Calculated properties

PBEsol run on InGaO3 in Cm, +1.5% uniaxial strain along [010] finished: strain energy E_s = 1.340 meV/atom, uniaxial stress (+ tensile, − compressive) = 2.526 GPa
PBEsol run on SnSi2O6 in #21, +1.6% equibiaxial strain in (001) finished: strain energy E_s = 2.214 meV/atom, average in-plane stress (tensile positive) = 1.442 GPa
rigid-ion Morse (force field) run on ZnMg5O6 in #12, +1% equibiaxial strain in (001) finished: strain energy E_s = 2.014 meV/atom, average in-plane stress (tensile positive) = 3.358 GPa
optB88-vdW run on Li5NCl2 in #166, under uniaxial strain of +1.5% in the [1-100] direction, other dimensions fixed finished: strain energy E_s = 0.795 meV/atom, uniaxial stress (+ tensile, − compressive) = 1.192 GPa
MACE-MPA-0 (machine-learned potential) run on stannous oxide, nanosheet, under an in-plane biaxial strain of -1.6% finished: strain energy E_s = 1.601 meV/atom, average in-plane stress (tensile positive) = -0.450 N/m
PBE run on Ti2TaBa3O9 in #123, -1.5% axial strain in the [110] direction finished: strain energy E_s = 2.577 meV/atom, uniaxial stress (+ tensile, − compressive) = -3.949 GPa
PBE run on barium indium niobate in #123, -1% equibiaxial strain in (001) finished: strain energy E_s = 3.045 meV/atom, average in-plane stress (tensile positive) = -3.074 GPa
PBEsol run on CdZn6O7 in Imm2, +1.6% biaxial strain in the (010) plane finished: strain energy E_s = 3.605 meV/atom, average in-plane stress (tensile positive) = 3.082 GPa
SevenNet-0 (machine-learned potential) run on NiCoSi4 in #166, +1% axial strain in the [1-100] direction finished: strain energy E_s = 0.217 meV/atom, uniaxial stress (+ tensile, − compressive) = 0.519 GPa
MACE-MPA-0 (machine-learned potential) run on Fe2InAgTe4 in #121, -0.75% equibiaxial strain in (001) (remark: doubtful: the cell may not be fully relaxed) finished: strain energy E_s = 0.477 meV/atom
SevenNet-0 (machine-learned potential) run on ordered Ga0.5Al0.5P in #115, -0.8% axial strain in the [100] direction finished: strain energy E_s = 0.336 meV/atom, uniaxial stress (+ tensile, − compressive) = -0.648 GPa
PBE run on ordered W0.5Mo0.5O3 in #11, under uniaxial strain of +3% in the [001] direction, other dimensions fixed (remark: doubtful) finished: strain energy E_s = 7.427 meV/atom
PET-OMAD-S (machine-learned potential) run on GaAl3O6 in R3, +1.5% uniaxial strain along [0001] finished: strain energy E_s = 2.141 meV/atom, uniaxial stress (+ tensile, − compressive) = 5.272 GPa
PET-OMAD-S+D3(BJ) (machine-learned potential) run on TiZrN2O in #9, -3% equibiaxial strain in (001) finished: strain energy E_s = 29.55 meV/atom, average in-plane stress (tensile positive) = -14.59 GPa
PBEsol run on GeSi5N8 in I-4, -2% biaxial strain in the (110) plane finished: strain energy E_s = 13.81 meV/atom, average in-plane stress (tensile positive) = -11.30 GPa
PBEsol run on bismuth trichloride in #221, +2% equibiaxial strain in (001) finished: strain energy E_s = 8.928 meV/atom, average in-plane stress (tensile positive) = 1.758 GPa